## VMnIrGa [Imm2]
DFT (r2SCAN) results
volume: 13.8 Å³ per atom

## RbSnF3 [R3m]
DFT (r2SCAN) results
electronic permittivity by r2SCAN: 2.73

## Li5Mn3O8 [P2/m]
r2SCAN+U results
calculated least direct gap: 0.87 eV

## Na4Cu3Cr6S12 [P1]
r2SCAN+rVV10 results
density: 3.87 g/cm³
energy above competing phases: 114 meV/atom
cohesive energy: 4.01 eV/atom

## TaPtSi [P21/m]
DFT-PBE results
volume: 15.4 Å³ per atom

## Lu3AuO6 [C2/m]
hybrid DFT (HSE06) results
calculated least direct gap: 3.46 eV

## RaCd2As2 [I4/mmm]
r2SCAN+rVV10 results
density: 7.39 g/cm³
energy above competing phases: 15 meV/atom
cohesive energy: 2.81 eV/atom

## LuOBr [P4/nmm]
DFT (r2SCAN) results
energy of formation: -3.12 eV per atom

## BiTeF [P63mc]
r2SCAN with spin-orbit coupling results
spin splitting at the valence edge in r2SCAN: 240 meV
spin splitting at the conduction edge in r2SCAN: 775 meV
valley splitting of the valence edge in r2SCAN: 0.000 meV

## MnVO4 [I41md]
DFT (r2SCAN) results
volume: 9.5 Å³ per atom

## GdPdP [P63/mmc]
DFT (r2SCAN) results
energy of formation: -1.35 eV per atom

## Mn2TiTcO6 [R3]
DFT (r2SCAN) results
calculated band gap: 1.38 eV

## alpha-VIr [Cmmm]
DFT-PBE results
energy of formation: -0.53 eV per atom

## ordered PbZr0.5Ti0.5O3 [Pmm2]
hybrid DFT (HSE06) results
volume: 13.9 Å³ per atom

## Li7N2F [R-3m]
hybrid DFT (HSE06) results
volume: 10.2 Å³ per atom

## TaCoGe [F-43m]
DFT (r2SCAN) results
calculated least direct gap: 1.95 eV